Simulation summary

[HSE06 hybrid DFT] CuZn2GaS4 (I-42m): HSE06 minimum same-k energy spacing from the lowest conduction band to the next near the conduction band minimum (up to 5 eV) = 0.91 eV
[HSE06 hybrid DFT] Bi3SbO7 (Cmcm), carriers: both: HSE06 minimum same-k energy spacing from the lowest conduction band to the next near the conduction band minimum (up to 5 eV) = 0.40 eV, mh* in the lightest direction (HSE06) = 1.28 m0, HSE06 hole effective mass along the heaviest direction = 5.44 m0, assured m*_DOS,h (HSE06) = 3.56 m0, Nv*K* for holes (HSE06) = 2.1, assured Nv*K* for holes (HSE06) = 2.1
[HSE06 hybrid DFT] rhombohedral ScNbNi2Sn2 (R3m): HSE06 minimum same-k energy spacing from the lowest conduction band to the next near the conduction band minimum (up to 5 eV) = 0.97 eV
[HSE06 hybrid DFT] rhombohedral ThZnAsN (R-3m): HSE06 minimum same-k energy spacing from the lowest conduction band to the next near the conduction band minimum (up to 5 eV) = 0.38 eV
[HSE06 hybrid DFT] rhombohedral InGeSe (R-3m): HSE06 minimum same-k energy spacing from the lowest conduction band to the next near the conduction band minimum (up to 5 eV) = 0.87 eV
[HSE06 hybrid DFT] delafossite CuGaO2 (R-3m): HSE06 minimum same-k energy spacing from the lowest conduction band to the next near the conduction band minimum (up to 5 eV) = 3.97 eV
[HSE06 hybrid DFT] anti-bixbyite Zn3N2: HSE06 minimum same-k energy spacing from the lowest conduction band to the next near the conduction band minimum (up to 5 eV) = 2.26 eV
[HSE06 hybrid DFT] tetragonal AgZn2GaSe4 (I-42m): HSE06 minimum same-k energy spacing from the lowest conduction band to the next near the conduction band minimum (up to 5 eV) = 1.72 eV